Simulation summary

compound & symmetry & theory & result \\
\hline
triclinic C$_{10}$H$_{10}$N$_4$OS & P-1 & r2SCAN+rVV10 & elastic constant C$_{45}$ -0.7 GPa; elastic constant C$_{46}$ -3.2 GPa; elastic constant C$_{56}$ 2.0 GPa \\
Ti4TaZn3 & P4/mmm & r2SCAN & atomic volume 16.1 Å³ per atom \\
Y2PtGe3 & Fmmm & r2SCAN & enthalpy of formation -0.96 eV per atom \\
rhombohedral Al$_4$PdNi$_2$Co & R-3m & r2SCAN & ⟨q$_{Bader}$⟩(Co) -1.95 e; ⟨q$_{Bader}$⟩(Ni) -1.60 e; ⟨q$_{Bader}$⟩(Pd) -2.28 e; ⟨q$_{Bader}$⟩(Al) 1.86 e \\